DFT results

[LAK on r2SCAN geometries] low-density amorphous InGaZnO₄ (5.24 g/cm³), Zn atom (bonded to 4 O and 1 H; to 4 O without the defect; 1.73 Å from the defect) at interstitial H (charge -1; as H on metal; nearest metals Zn at 1.6 Å, Zn at 1.7 Å, Ga at 2.7 Å, Zn at 3.1 Å and In at 3.1 Å) (remark: such values missed their lab check; a learned potential made the glass; usually not the lowest form at this charge): ⁶⁷Zn quadrupole coupling C_Q (eQV_zz/h) = 14.6 MHz